DFT results

DFT-r2SCAN run on monoclinic CuAl3PN5 (P21), (10-1) slab finished: γ_surf = 1.92 J/m²
DFT-r2SCAN run on rhombohedral Ir4Cu2Ga9 (R3), (21-31) slab finished: γ_surf = 1.30 J/m²
DFT-r2SCAN run on orthorhombic Hf3Pt3GaSn2 (Imm2), (021) slab finished: γ_surf = 1.85 J/m²
DFT-r2SCAN run on orthorhombic ZrCo2Si2 (Pbcm), (100) slab finished: γ_surf = 1.84 J/m²